CuI* → Cu* + I* on Al-terminated θ-CuAl2(001) | r2SCAN+rVV10//rev-vdW-DF2 (remark: this method puts whole depositions too far uphill; the surface itself rearranges) | reaction energy (each species adsorbed separately): 0.01 eV